{"compound": "dissociative electron attachment to gas-phase CF3OCF3 yielding CF3OCF2⁻ + F", "system": "parent molecule: bis(trifluoromethyl) ether", "method": "B2GP-PLYP-D3(BJ)//ωB97X-D3(BJ)", "remark": "not checked against measurements", "thermochemical threshold energy at 0 K [eV]": 3.11}